First-principles data

monoclinic Cu₂SiS₃, +3.6% uniaxial strain along [001], other dimensions held | PBEsol | lowest zone-centre optic mode frequency (negative when imaginary) 71.93 1/cm
Cu₂YMg [Fm3̄m] | HISS | lowest zone-centre optic mode frequency (negative when imaginary) 73.80 1/cm
Ni₅Ta [F4̄3m] | HSE06 | lowest zone-centre optic mode frequency (negative when imaginary) 114.8 1/cm
ZnPdPtHf [I4̄m2] | PET-OMat-S (machine-learned potential) | lowest zone-centre optic mode frequency (negative when imaginary) 102.2 1/cm
Sn₂SrBaN₄ [I4̄] | PBEsol | lowest zone-centre optic mode frequency (negative when imaginary) 105.4 1/cm
TlLi₃ [Fm3̄m], at 1.5 GPa | PET-OMAD-S (machine-learned potential) | lowest zone-centre optic mode frequency (negative when imaginary) 200.9 1/cm
Ba2TiSnO6 [Fm-3m] | r2SCAN | lowest zone-centre optic mode frequency (negative when imaginary) 126.4 1/cm | Tr(κ_L)/3 at 300 K 8.293 W m-1 K-1 | mean phonon thermal conductivity κ_ph at 300 K, excluding phonon-isotope scattering 8.371 W m-1 K-1
PtRbCsH₂ [R3m] | SevenNet-l3i5 (machine-learned potential) (remark: doubtful: it relaxed to a cell whose proportions differ from the given one's by over 8%) | lowest zone-centre optic mode frequency (negative when imaginary) 51.45 1/cm
NbW₂Sb [P4₂/mmc] | PBEsol | lowest zone-centre optic mode frequency (negative when imaginary) 84.81 1/cm | 300 K lattice-scattering resistivity in the basal plane 19.68 μΩ-cm | phonon contribution to the c-axis resistivity at 300 K 20.34 μΩ-cm | electron-phonon mass enhancement parameter λ 0.521 | mean free path of electrons at 300 K 5.348 nm
Ga4BAs3Sb2 [Cm] | PET-OMat-S (machine-learned potential) | lowest zone-centre optic mode frequency (negative when imaginary) 56.09 1/cm
Cd₄Sr₄SiGe₃ [I4mm], on the lattice of Ca4Cd4SiGe3 | SevenNet-0 (machine-learned potential) | lowest zone-centre optic mode frequency (negative when imaginary) 48.70 1/cm
Al₄In₃Sb₇ [R3m] | r2SCAN | lowest zone-centre optic mode frequency (negative when imaginary) 24.62 1/cm | Tr(κ_L)/3 at 300 K 15.50 W m-1 K-1 | basal-plane (⊥ c) lattice thermal conductivity at T = 300 K 18.07 W m-1 K-1 | c-axis κ_lat at 300 K 10.34 W m-1 K-1 | mean phonon thermal conductivity κ_ph at 300 K, excluding phonon-isotope scattering 15.70 W m-1 K-1